Ru (P6_3/mmc), cleavage fracture on a (0001) plane decorated with Os_Ru substitutional defects, osmium sheet concentration 3.95/nm², equivalent to 1 in every 4 primitive planar cells, neutral supercell, split at an interlayer distance of 2.13 Å; PBEsol on rescaled r2SCAN geometries (remark: the same calculation in r2SCAN missed its lab check); change in relaxed work of separation per Os atom (bulk-to-surface segregation energy, negative if embrittling) 0.12 eV; change in relaxed work of separation ΔW_sep/W_sep,0 relative to the pure crystal 1.3 %